DFT results

| crystal | space group | theory | frequency of the lowest Γ-point optical mode (negative values denote imaginary frequencies) [cm⁻¹] |
|---|---|---|---|
| Ba2 Hf1 O6 Sc1 | Fm-3m | SevenNet-l3i5 (machine-learned potential) | 55.79 |